DFT results

Cl at the asymmetric 104° grain boundary (2 -3 5)/(-1 0 -1) in MnP-type NiSi, lowest arrangement found, 3.16 solute atoms per nm² by r2SCAN + Landauer transport (remark: this method missed its lab check on pure metals' clean boundaries; the solute changed the boundary's structure; a lower structure may exist; may not be converged) -> solute-induced increase in specific grain boundary resistance 0.4 fΩ m², resistance-area product 2.34 fΩ m², R̄ (incident from (2 -3 5) grain) 56.8 %, R̄ (incident from (-1 0 -1) grain) 60.0 %, specific Landauer conductance (per unit area) 0.2494 ×10¹⁵ S/m²
thiophene adsorbed on Mo(110), with half a layer of O in threefold hollows (2×1), intact molecule, surface coverage 0.89 nm^-2 by r2SCAN+rVV10 -> d_min(S_ads-Mo_surf) 2.74 Å, largest S-C bond length change, adsorbed minus free molecule 0.022 Å
α-GeTe (R3m), H on Te's site by DD-RSH-CAM -> d_NN(H–Ge) at q = -1 1.68 Å, hydrogen displacement from the lattice site in the -1 charge state 1.24 Å
gas-phase reaction MoOCl4 → MoOCl3 + Cl by a collision-limit estimate on r2SCAN-D4//PBE0-D3(BJ) (remark: not checked against measurements) -> log10 of the upper limit to the high-pressure-limit rate constant (s⁻¹) at 200 °C -7.2, log10 of the upper limit to the high-pressure-limit rate constant (s⁻¹) at 300 °C -2.8, log10 of the upper limit to the high-pressure-limit rate constant (s⁻¹) at 400 °C 0.2
(10-10)-oriented GaN with one Ga–OH bond per surface Ga and one N–H bond per surface N, etch step *Ga + *OH + HBr(g) → *Ga-Br + H2O(g) (HBr turning OH into H2O), computational cell spanning 0.99 nm² in the surface plane by r2SCAN+rVV10 -> interatomic distance between the newly bonded Ga and Br atoms in the product 2.35 Å
hexagonal ZnO (P63mc) with Sr substituting for 2.78% of the Zn atoms (1.2×10²¹ cm⁻³), periodic dopants in charge state q = 0, undoped lattice parameters from r2SCAN, w/o SOC by r2SCAN (remark: not checked against measurements) -> electron–dopant coupling strength (RMS matrix element × cell volume, Δk = 0.60 Å⁻¹, 1.05 eV from the CB edge) 53 eV Å³
gas-phase reaction GaMe2(CH2SiMe3) → GaMe2 + CH2SiMe3 by ωB97M-V//PBE0-D3(BJ) (remark: not checked against measurements) -> DH_298 (bond dissociation enthalpy) 322.8 kJ/mol, Gibbs free energy change of the reaction at 298 K and 1 bar 269 kJ/mol, Gibbs free energy change of the reaction at 500 K and 1 bar 230 kJ/mol, Gibbs free energy change of the reaction at 700 K and 1 bar 191 kJ/mol
F loss from adsorbed Mo(NH)F5 to give Mo(NH)F4* and F* on β-Mo2N(001) with Mo/N termination by optB88-vdW//rev-vdW-DF2 (remark: this method puts whole depositions too far uphill) -> ΔE_rxn (species adsorbed separately) -2.13 eV
an isolated pair of neutral Be and Se atoms, lowest electronic state found, relative to the separate atoms by scalar-relativistic Hartree-Fock (remark: not checked against measurements) -> interaction energy at a separation of 0.8 Å 70.21 eV, interaction energy at a separation of 0.9 Å 46.71 eV, interaction energy at a separation of 1 Å 31.33 eV, interaction energy at a separation of 1.1 Å 20.49 eV, interaction energy at a separation of 1.2 Å 12.71 eV, interaction energy at a separation of 1.3 Å 7.280 eV
amorphous In-Ga oxide (In:Ga = 1:5), Ga atom (bonded to 4 O; to 5 O without the defect; 2.36 Å from the defect) at an O vacancy holding one H (charge +1; as H on metal; the missing O was bonded to 1 In and 3 Ga; nearest metals Ga at 2.0 Å, In at 2.3 Å, Ga at 2.4 Å, Ga at 2.9 Å and In at 3.6 Å) by r2SCAN (remark: not checked against measurements; a learned potential made the glass; without the cell's charged background, about 0.2 eV higher per unit of positive charge; with the core hole its sign may differ) -> ΔE_B(Ga 1s, initial state) with respect to the pristine-film Ga average 0.40 eV, initial-state contribution to the Ga 1s binding energy shift, referenced to the same atom with no defect present 0.26 eV
an isolated pair of neutral Tc and Ir atoms, lowest electronic state found, relative to the separate atoms by scalar-relativistic r2SCAN (remark: not checked against measurements; r2SCAN's free Tc atom has a configuration that isn't the lowest in CCSD(T); lacks spin-orbit coupling, which matters here) -> interaction energy at a separation of 1.1 Å 141.9 eV, interaction energy at a separation of 1.2 Å 84.58 eV, interaction energy at a separation of 1.3 Å 49.15 eV, interaction energy at a separation of 1.4 Å 27.39 eV, interaction energy at a separation of 1.5 Å 14.14 eV, interaction energy at a separation of 1.6 Å 6.183 eV
C-type Y2O3, F substitutional on O (FO), charge 0, spin 1/2, about C1 symmetry, nucleus: Y with 6 O at 2.24 to 2.37 Å, 3.72 Å from the atom with the most spin by HSE06 (remark: hardly checked against measurements for such a metal; this charge is never the stable one; the orbital term is left out, and may be large; the isotropic part lacks core polarization) -> ⁸⁹Y HFC principal value (smallest in magnitude) -17.9 MHz, ⁸⁹Y principal hyperfine coupling constant (intermediate in magnitude) -18.9 MHz, largest-magnitude principal value of the ⁸⁹Y hyperfine tensor -26.5 MHz
solid C9H18N3O6Sb (SMILES CN(C)C(=O)[O][Sb]([O]C(=O)N(C)C)[O]C(=O)N(C)C), molecular crystal, space group P21/c, Z = 4 in the primitive cell by r2SCAN+rVV10//rev-vdW-DF2 (remark: the same calculation in rev-vdW-DF2 missed its lab check on differences between like compounds) -> magnitude of the static lattice energy (vibrations neglected) 158.2 kJ/mol, approximate solid-to-gas enthalpy change at 298 K (static energy change − 2RT) 153.2 kJ/mol
non-crystalline SiO2 carrying 4.1 Si-CH3 terminations per nm² of surface, Cl atom (bonded to Hf; Cl-Hf 2.32 Å; one of 2 alike) of intact adsorbed HfCl4, surface coverage 0.69 nm⁻² by PBEsol ΔSCF on r2SCAN+rVV10 geometries (remark: its lab check passed, but had no case like this; one small patch, and a learned potential made the glass; at best metastable, as a reacted form is lower) -> Cl 2p3/2 binding energy (referenced to the vacuum level of the adsorbate-free surface, calibrated to one measured line) 203.67 eV
gaseous FeH2(CO)2⁻, doublet, anion of: dicarbonyldihydridoiron by ωB97M-V//ωB97X-D3(BJ) (remark: spin-contaminated) -> electronic energy of the quartet relative to the doublet 0.30 eV
reaction (Cp)* → cyclo[CCHCHCHCH]* + H* on Ru/Si-terminated CsCl-type RuSi(110) by RPBE//rev-vdW-DF2 (remark: not checked against measurements) -> ΔE_rxn (species adsorbed separately) 0.35 eV